DFT results

a free-standing (111) film of 2 cation layers cut from polar orthorhombic (Pca21) ZrO2 (polar axis c, with 4 H2O taken up on each face and 1 × (H⁺ taken off on the positive face and H⁺ added on the negative face) per 46 Å² cell) was studied in r²SCAN+rVV10 (remark: not checked against measurements), where its ⟨d_bond⟩ in cation layer 1 from the P+ face equals 2.154 Å and its ⟨d_bond⟩ in cation layer 2 from the P+ face equals 2.147 Å.
Within r²SCAN+rVV10, an M-phase (P21/c) Hf0.5Zr0.5O2 (-101) film with 16 layers of metal ions and vacuum on both sides (Hf planes alternating with Zr planes, no capping or adsorbates) (remark: not checked against measurements) is found to have an avg. bond length (cation layer no. 1 from the surface, top/bottom avg.) of 2.064 Å, an avg. bond length (cation layer no. 2 from the surface, top/bottom avg.) of 2.131 Å, an avg. bond length (cation layer no. 3 from the surface, top/bottom avg.) of 2.139 Å, an avg. bond length (cation layer no. 4 from the surface, top/bottom avg.) of 2.135 Å, an avg. bond length (cation layer no. 5 from the surface, top/bottom avg.) of 2.135 Å and an avg. bond length (cation layer no. 6 from the surface, top/bottom avg.) of 2.135 Å.
Within r²SCAN+rVV10, a vacuum-separated HfO2 (001) slab containing 6 cation planes and constructed from the tetragonal structure (space group P42/nmc) (indexed with a = 3.6 Å, b = 3.6 Å, c = 5.2 Å, coverage of 4 H2O per 25 Å² on each surface) (remark: not checked against measurements; the film left that phase as it relaxed, and what it became depends on the search; some molecules are loosely bound and turn easily; sensitive to the arrangement of H) is found to have a mean metal–ligand bond distance ⟨d⟩ in metal layer 1 numbered from the termination with the higher vacuum level of 2.127 Å, a mean metal–ligand bond distance ⟨d⟩ in metal layer 2 numbered from the termination with the higher vacuum level of 2.133 Å, a mean metal–ligand bond distance ⟨d⟩ in metal layer 3 numbered from the termination with the higher vacuum level of 2.133 Å, a mean metal–ligand bond distance ⟨d⟩ in metal layer 4 numbered from the termination with the higher vacuum level of 2.134 Å, a mean metal–ligand bond distance ⟨d⟩ in metal layer 5 numbered from the termination with the higher vacuum level of 2.134 Å and a mean metal–ligand bond distance ⟨d⟩ in metal layer 6 numbered from the termination with the higher vacuum level of 2.128 Å.
a substrate-free ultrathin film of anatase-type TiO2 (parent space group I41/amd, (112) orientation, 6 cation layers) (HF adsorbed on both faces, 3 per 29 Å² on each) was studied in r²SCAN+rVV10 (remark: not checked against measurements), where its avg. bond length (cation layer no. 1 from the surface, top/bottom avg.) equals 1.912 Å, its avg. bond length (cation layer no. 2 from the surface, top/bottom avg.) equals 1.945 Å and its avg. bond length (cation layer no. 3 from the surface, top/bottom avg.) equals 1.946 Å.